Simulation summary

Compound; Symmetry; Theory; Volume [Å³/atom]
Zr2PTe2; P-3m1, no. 164; r²SCAN+rVV10; 26
Lu2HgF8; C2/m, no. 12; HSE06; 13